WSi [P4/nmm], As(Si) center, substitution level 1/16
functional: OFR2
near-Fermi-level density of states (DOS, window half-width ≈ 0.4 eV): 0.296 states/eV per atom

CrIr₅ [Amm2], neutral Cr(Ir) center (site 1 of 5), 36-site supercell
functional: HSE06
near-Fermi-level density of states (DOS, window half-width ≈ 0.4 eV): 0.655 states/eV per atom